DFT results

* Mg4ZnS5 [I4/m]: PBE shear modulus (Hill average) 49.81 GPa, Young's modulus (Hill average) 122.8 GPa, elastic constant C11 139.1 GPa, elastic constant C12 45.10 GPa, elastic constant C13 45.67 GPa
* AlIn$_{3}$N$_{4}$ [P3m1]: GFN1-xTB (tight binding) shear modulus (Hill average) 30.14 GPa, Young's modulus (Hill average) 80.38 GPa, elastic constant C11 123.7 GPa, elastic constant C12 59.26 GPa, elastic constant C13 55.21 GPa, elastic constant C33 137.4 GPa
* In3GaP4 [Pmm2], on the lattice of In3GaAs4: PBEsol shear modulus (Hill average) 32.57 GPa, Young's modulus (Hill average) 76.38 GPa, Poisson's ratio (Hill average) 0.173, longitudinal speed of sound in a polycrystal 4.444 km/s, transverse speed of sound in a polycrystal 2.796 km/s, elastic Debye temperature 306.2 K
* TaC (tantalum carbide) [P$\bar{6}$2m]: PET-OMat-S (machine-learned potential) shear modulus (Hill average) 131.1 GPa, Young's modulus (Hill average) 336.8 GPa, elastic constant C11 400.8 GPa, elastic constant C12 192.1 GPa, elastic constant C13 142.3 GPa, elastic constant C33 607.7 GPa [lab value: TaC (B1, Fm-3m): shear modulus = 220 GPa (300 K); TaC (Fm-3m): Young's modulus = 560 GPa]
* Ge$_{7}$C [Pmn2$_{1}$]: PBEsol shear modulus (Hill average) 50.16 GPa, Young's modulus (Hill average) 124.3 GPa, Poisson's ratio (Hill average) 0.239, Vickers hardness (empirical estimate) 7.574 GPa, longitudinal speed of sound in a polycrystal 5.168 km/s, transverse speed of sound in a polycrystal 3.028 km/s
* SiO$_{2}$ (silica) [I4$_{1}$/amd]: PET-MAD-S 1.6 (machine-learned potential) shear modulus (Hill average) 165.5 GPa, Young's modulus (Hill average) 403.5 GPa, elastic constant C11 496.9 GPa, elastic constant C12 107.0 GPa, elastic constant C13 144.2 GPa, elastic constant C33 375.9 GPa [lab value: SiO2 (amorphous, fused quartz): shear modulus = 31 GPa (293 K), Young's modulus = 70 GPa]
* HgLi$_{2}$SiTe$_{4}$ [I$\bar{4}$2m]: MACE-MPA-0+D3(BJ) (machine-learned potential) shear modulus (Hill average) 9.38 GPa, Young's modulus (Hill average) 25.49 GPa, elastic constant C11 38.82 GPa, elastic constant C12 26.69 GPa, elastic constant C13 25.62 GPa, elastic constant C33 36.92 GPa
* beta-tin nitride [P6$_{3}$/m]: SevenNet-0+D3(BJ) (machine-learned potential) shear modulus (Hill average) 27.98 GPa, Young's modulus (Hill average) 77.37 GPa, elastic constant C11 148.0 GPa, elastic constant C12 102.7 GPa, elastic constant C13 69.17 GPa, elastic constant C33 214.5 GPa [lab value: Sn3N4 (γ, spinel, Fd-3m): shear modulus = 64 GPa (nanoindentation)]
* TaWMo2 [Fm-3m]: SevenNet-0 (machine-learned potential) shear modulus (Hill average) 44.68 GPa, Young's modulus (Hill average) 126.6 GPa, elastic constant C11 310.4 GPa, elastic constant C12 225.0 GPa, elastic constant C44 46.04 GPa, Poisson's ratio (Hill average) 0.417
* Zn2SeTe [R3m]: PET-OMat-S (machine-learned potential) shear modulus (Hill average) 23.06 GPa, Young's modulus (Hill average) 59.56 GPa, elastic constant C11 83.87 GPa, elastic constant C12 31.47 GPa, elastic constant C13 26.76 GPa, elastic constant C33 90.16 GPa
* beta-Ge3N4 [P63/m]: PBE shear modulus (Hill average) 78.82 GPa, Young's modulus (Hill average) 205.5 GPa, elastic constant C11 281.2 GPa, elastic constant C12 143.5 GPa, elastic constant C13 84.08 GPa [lab value: Ge3N4 (γ, spinel, Fd-3m): shear modulus = 141 GPa (nanoindentation)]
* Cd$_{4}$CaSrAs$_{4}$ [C2/m]: PBEsol shear modulus (Hill average) 30.97 GPa, Young's modulus (Hill average) 78.08 GPa, Poisson's ratio (Hill average) 0.261, longitudinal speed of sound in a polycrystal 3.990 km/s, transverse speed of sound in a polycrystal 2.270 km/s
* SnGe$_{7}$Pb$_{4}$ [Cm]: MACE-MPA-0 (machine-learned potential) shear modulus (Hill average) 13.29 GPa, Young's modulus (Hill average) 35.57 GPa
* SnSi3CGe3 [Pmm2]: PET-OMAD-S (machine-learned potential) shear modulus (Hill average) 50.10 GPa, Young's modulus (Hill average) 125.6 GPa
* AlNiCo [F$\bar{4}$3m]: SevenNet-0 (machine-learned potential) shear modulus (Hill average) 33.73 GPa, Young's modulus (Hill average) 93.89 GPa, elastic constant C11 183.0 GPa, elastic constant C12 125.2 GPa, elastic constant C44 37.42 GPa, Poisson's ratio (Hill average) 0.392
* Ba2ZrPbO6 [P4/mmm]: PET-MAD-S 1.6 (machine-learned potential) shear modulus (Hill average) 86.36 GPa, Young's modulus (Hill average) 213.5 GPa, elastic constant C11 273.4 GPa, elastic constant C12 64.78 GPa, elastic constant C13 66.12 GPa, elastic constant C33 272.8 GPa
* VHf [Pm-3m]: CHGNet 0.3.0 (machine-learned potential) (remark: not the ground state) shear modulus (Hill average) 19.28 GPa, Young's modulus (Hill average) 55.63 GPa, elastic constant C11 193.6 GPa, elastic constant C12 146.4 GPa, elastic constant C44 16.82 GPa, Poisson's ratio (Hill average) 0.443
* Sn$_{4}$S$_{5}$SeTe$_{2}$ [Cm]: PET-OMAD-S (machine-learned potential) shear modulus (Hill average) 18.99 GPa, Young's modulus (Hill average) 48.10 GPa
* ZnMgO$_{2}$ [R$\bar{3}$m]: PBE shear modulus (Hill average) 76.50 GPa, Young's modulus (Hill average) 197.7 GPa, energy relative to the Pmn21 structure 26.23 meV/atom
* Ga$_{3}$PAsSb [P3m1]: PET-OMat-S (machine-learned potential) shear modulus (Hill average) 34.11 GPa, Young's modulus (Hill average) 84.77 GPa, elastic constant C11 103.2 GPa, elastic constant C12 30.49 GPa, elastic constant C13 28.33 GPa, elastic constant C33 113.7 GPa
* Hf8O13 [R-3]: MACE-MPA-0 (machine-learned potential) shear modulus (Hill average) 33.15 GPa, Young's modulus (Hill average) 92.76 GPa, elastic constant C11 193.5 GPa, elastic constant C12 123.9 GPa, elastic constant C13 140.1 GPa, elastic constant C33 185.0 GPa
* β-Mg3As2 [P-3m1]: LAK shear modulus (Hill average) 23.14 GPa, Young's modulus (Hill average) 61.28 GPa, elastic constant C11 110.6 GPa, elastic constant C12 49.58 GPa, elastic constant C13 24.83 GPa
* 2H-SiGe: PET-OMAD-S (machine-learned potential) shear modulus (Hill average) 47.15 GPa, Young's modulus (Hill average) 117.5 GPa, energy relative to the P3m1 structure -0.47 meV/atom, Poisson's ratio (Hill average) 0.246, Vickers hardness (empirical estimate) 7.120 GPa, longitudinal speed of sound in a polycrystal 5.952 km/s
* Ag$_{7}$Li [Fm$\bar{3}$m]: MACE-MPA-0 (machine-learned potential) shear modulus (Hill average) 24.98 GPa, Young's modulus (Hill average) 67.27 GPa, elastic constant C11 89.39 GPa, elastic constant C12 64.97 GPa, elastic constant C44 40.18 GPa